r2SCAN+rVV10 predicts that one Cl2 molecule in densified a-SiO$_{2}$ (transition state at a single cell's bottleneck: centre to nearest atom of the empty glass 2.14 Å, ring composition 10 Si and 10 O, shortest guest–glass separation Cl···O 2.39 Å) (remark: the glass is a bond-switching model; for the intact gas, which may also react with the glass) has a harmonic wavenumber of the guest with the glass held still (highest mode) of 540 cm-1, a harmonic wavenumber of the guest with the glass held still (2nd highest mode) of 290 cm-1, a harmonic wavenumber of the guest with the glass held still (3rd highest mode) of 220 cm-1, a harmonic wavenumber of the guest with the glass held still (4th highest mode) of 200 cm-1 and a harmonic wavenumber of the guest with the glass held still (5th highest mode) of 150 cm-1.